DFT results

According to r2SCAN+rVV10, the band of the rock of CH3 bonded to C (mixed with the wag of CH2 bonded to C and Si; one mode per cell) at the reacting site after the step O-H* + Si(nPr)(OMe)3 → O-Si(nPr)(OMe)2* + MeOH on α-cristobalite SiO2(101) with 4.9 single silanols per nm² (1.6 nm² cell) (remark: such values missed their lab check in r2SCAN+rVV10; the product may have lower forms) has a harmonic wavenumber of 1039 cm-1.